## C₄H₄Cl₂HgN₂O (P2₁/c, monoclinic)
DSH+SOC results
calculated smallest direct gap: 6.083 eV

## C3H6Te (P21/c)
OFR2 results
calculated smallest direct gap: 1.208 eV

## Pb₃SeO₆ (R3̄, rhombohedral), on the lattice of Ba3SeO6
SCAN+rVV10 results
calculated smallest direct gap: 1.488 eV

## Sc4In3N7 (I4mm)
HSE06 results
calculated smallest direct gap: 1.434 eV

## Ge₅S₂SeTe₂ (C2/m, monoclinic)
HSE06 results
calculated smallest direct gap: 0.475 eV

## chalcopyrite ZnSiP2 (I-42d), -0.8% biaxial strain in the (110) plane
evGW0@r2SCAN results
calculated smallest direct gap: 1.970 eV
expt.: unstrained ZnSiP2 (I-42d): smallest direct gap = 3.03 eV (80 K, thermoreflection)

## SrLa₂Se₂F₄ (I4/mmm, tetragonal)
HSEsol results
calculated smallest direct gap: 2.092 eV

## Cd2Al3GaTe8 (C2)
PBEsol results
calculated smallest direct gap: 1.478 eV

## Ca₂TeF₂ (P3̄m1, trigonal), -0.5% biaxial strain in the (11-20) plane
DD-r2SCANH results
calculated smallest direct gap: 3.299 eV

## CaZn₂O₃ (Immm, orthorhombic)
mBJ results
calculated smallest direct gap: 3.789 eV

## Cs₂LuScS₄ (R3̄m, rhombohedral)
HSEsol results
calculated smallest direct gap: 3.439 eV

## ZrSnPt₂Se₈ (P1, triclinic), +2% biaxial strain in the (001) plane, other dimensions held
GW (G0W0@r2SCAN) results
calculated smallest direct gap: 1.613 eV